| Formula | Symmetry | System | Method | Remark | Result |
|---|---|---|---|---|---|
| Ba2HfSe4 | I4/mmm | +1.5% biaxial strain in the (001) plane | PBEsol | - | E<sub>strain</sub> 4.426 meV per atom; average in-plane normal stress (+ tensile, − compressive) 1.643 GPa |
| Ba2BiSbO6 | R-3 | +2% biaxial strain in the (0001) plane, other dimensions held | r2SCAN | - | E<sub>strain</sub> 11.62 meV per atom; average in-plane normal stress (+ tensile, − compressive) 5.641 GPa |
| wurtzite cadmium(II) selenide | - | -2.25% strain along the [11-20] axis, no transverse cell relaxation | WC | - | E<sub>strain</sub> 3.373 meV per atom; uniaxial tensile stress (negative in compression) -1.699 GPa |
| Al<sub>3</sub>AsSb<sub>2</sub> | P3m1 | (0001) biaxial strain, ε = -2.4% | MS0 | - | E<sub>strain</sub> 14.04 meV per atom; average in-plane normal stress (+ tensile, − compressive) -3.505 GPa |
| KZrF5 | Immm | -1% biaxial strain in the (001) plane | PBEsol | - | E<sub>strain</sub> 1.367 meV per atom; average in-plane normal stress (+ tensile, − compressive) -1.118 GPa |
| hcp gold | - | +1% axial strain in the [11-20] direction | HSE12s | doubtful: the k-mesh, or the interpolation on it, may be too coarse | E<sub>strain</sub> -0.060 meV per atom; uniaxial tensile stress (negative in compression) 0.164 GPa |
| MnPd2PtO6 | Cmmm | -0.75% biaxial strain in the (001) plane | MACE-MPA-0 (machine-learned potential) | - | E<sub>strain</sub> 1.042 meV per atom; average in-plane normal stress (+ tensile, − compressive) -1.910 GPa |
| fluorite-type SrCl2 | Fm-3m | -0.8% uniaxial strain along [110] | MACE-MPA-0+D3(BJ) (machine-learned potential) | - | E<sub>strain</sub> 0.186 meV per atom; uniaxial tensile stress (negative in compression) -0.263 GPa |
| mercury(II) telluride | F-43m | +2.4% biaxial strain parallel to (001), zero out-of-plane strain | Stillinger-Weber (force field) | - | E<sub>strain</sub> 10.69 meV per atom; average in-plane normal stress (+ tensile, − compressive) 2.028 GPa |
| 2H-SiC | P63mc | -0.5% uniaxial strain along [11-20] | r2SCAN | - | E<sub>strain</sub> 0.428 meV per atom; uniaxial tensile stress (negative in compression) -2.595 GPa |
| barium vanadium palladium oxide BaV<sub>2</sub>PdO<sub>8</sub> | P-3 | (11-20) biaxial strain, ε = -1% | r2SCAN | - | E<sub>strain</sub> 0.920 meV per atom; average in-plane normal stress (+ tensile, − compressive) -1.062 GPa |
| ZnMoN2 | P63mc | +2% biaxial strain in the (10-10) plane | PET-MAD-S 1.6 (machine-learned potential) | - | E<sub>strain</sub> 14.46 meV per atom; average in-plane normal stress (+ tensile, − compressive) 10.88 GPa |